LAK on r2SCAN geometries gives an O atom (bonded to 3 In; 3.09 Å from the defect) at an O vacancy (charge 0; the missing O was bonded to 4 In; nearest metals In at 1.6 Å, In at 1.8 Å, In at 2.2 Å, In at 2.5 Å and In at 3.6 Å) in In2O3 in the amorphous phase (remark: such values missed their lab check; a learned potential made the glass) a quadrupole coupling C_Q of ¹⁷O of -2.03 MHz.

r²SCAN gives diffusion of C-site O via C vacancies in 3C-silicon carbide (path: the lowest for long-range travel, charge +2) (remark: a rival form or path lies close; not checked against measurements) a lowest principal value of the saddle's elastic dipole less the ground state's orientation average (positive if it expands the crystal) of -14.8 eV, a middle principal value of the saddle's elastic dipole less the ground state's orientation average (positive if it expands the crystal) of 14.8 eV and a highest principal value of the saddle's elastic dipole less the ground state's orientation average (positive if it expands the crystal) of 20.3 eV.

r2SCAN+rVV10 predicts that layered perovskite Sr4Ti3O10 (Ruddlesden-Popper type) with Hf occupying 1 of the Ti sites in every 2 formula units (sp. gr. C2/m, zero applied stress) (remark: not checked against measurements) has a share of O in the valence band edge of 0.98 and a share of Ti in the conduction band edge of 0.95.

transition-state theory on ωB97M-V//r2SCAN+rVV10 predicts that the reaction [C5H7O2]* + Ru(tmm)(CO)3 → [C5H7O2]Ru(tmm)(CO)2* + CO (Ru(tmm)(CO)3 = tricarbonyl(trimethylenemethane)ruthenium) at a full inhibitor layer of acetylacetone (enol) (bound by Hacac + OH* → C5H7O2* + H2O; 3.3 per nm²) on amorphous HfO2 with 6.7×10¹⁴ OH/cm² (cell footprint 1.19 nm², gas pressure set to 10 Pa) (remark: not checked against measurements; one patch of a glass that a learned potential made; with estimated vibrations) has a Arrhenius activation energy of the reaction from the adsorbed state (250 °C) of 2.14 eV, a log10 of the rate constant of the reaction from the adsorbed state in s⁻¹ (250 °C) of -7.4, a log10 of the reverse rate constant in s⁻¹ (250 °C) of 8.4 and a log10 of the reaction probability per collision (250 °C) of -20.2.

r2SCAN with semicore states gives an In atom (bonded to 5 O at 2.11 to 2.18 Å) in a-In–Ga–Zn–O with cation ratio In:Ga:Zn = 2:2:1 (pristine structure from quench run 2) (remark: such values missed their lab check, which had only other elements; a learned potential made the glass) a quadrupole coupling C_Q of ¹¹⁵In of 147 MHz.

r2SCAN+rVV10 gives the reaction Si-O + H2O → Si-OH + H-O of one molecule with one Si-O bond in organosilicate glass (SiCOH) with 25% of its bridges as Si-CH2-Si (Si32C16O48H32 model) (at one 1.62 Å bond picked for a low product, with the attacked Si bonded to 4 O, and the leaving O to 2 Si at an angle of 162° to the bond, at the transition state) (remark: the glass is a bond-switching model) an imaginary wavenumber with the rest of the glass held still of 467 cm-1, a distance from the attacked Si to the leaving O of 1.91 Å, a distance from the attacked Si to the molecule's O of 1.83 Å, a distance from the molecule's O to the transferred H of 1.33 Å and a distance from the leaving O to the transferred H of 1.11 Å.

rev-vdW-DF2 predicts that the elementary step MoO2Cl2* + * → MoOCl2* + O* on Mo5Si3(110) with Si termination (remark: this method missed its lab check; the saddle has no imaginary mode on a rigid slab; the barrier may be too low, as DFT didn't follow the whole path; it probably has a faster way to split) has an activation barrier from the adsorbed reactant of 0.25 eV and an energy of the transition state relative to the gas-phase reactant of -2.41 eV.

optB88-vdW//rev-vdW-DF2 predicts that the dissociation of adsorbed CH3C(CH3)OH into adsorbed CH3C(CH2)OH and H on Co(0001) (remark: not checked against measurements) has a reaction energy (each species adsorbed separately) of -0.43 eV.

TASK on r2SCAN geometries predicts that Si3Ge (space group P-4m2) in which In replaces 1.04% of the Si atoms (3.8×10²⁰ cm⁻³) (ordered alloy, periodic array of neutral dopants, site beside 2 Si and 2 Ge, at the undoped r2SCAN lattice, site symmetry mm2, no spin-orbit coupling) (remark: the same calculation in HSE06 missed its lab check; another form is close in energy, and other methods may prefer it) has a calculated change in the band gap on doping (between the host-like band edges) of -0.109 eV.

ωB97M-V//ωB97X-D3(BJ) predicts that gaseous Ir(CO)2(NO) (name: dicarbonyl(nitrosyl)iridium) has a Ir 5d share of the orbital emptied by vertical ionization of 78 %, a Ir 6s share of the orbital emptied by vertical ionization of 20 % and a root-mean-square radius of the orbital emptied by vertical ionization of 1.2 Å.

HSE predicts that V_O with added H near the a-HfO2/a-InGaZnO4 interface (1.9 Å into the a-HfO2 from interface 1) (remark: one site in one model; the passivant doesn't stay bonded at the defect) has a net spin moment (charge state +3) of 0.00 μB, a length of the H atom's shortest bond, to O (charge state +3) of 1.002 Å and an intrinsic atomic orbital (IAO) charge of the H atom (charge state +3) of 0.35 e.

ωB97M-V//ωB97X-D3(BJ) predicts that the gas-phase dissociation WCl5(OEt) → WCl5 + OEt (remark: not checked against measurements; a structure keeps a stray imaginary mode) has a bond dissociation energy at 0 K of 2.59 eV.